Calculated properties

PBEsol run on trigonal Ge2CdS2Te (space group P3m1, trigonal) finished: volume = 21.7 Å³ per atom
LDA run on Ba2ZnCuP2 (space group P-6m2) finished: energy of formation = -0.79 eV per atom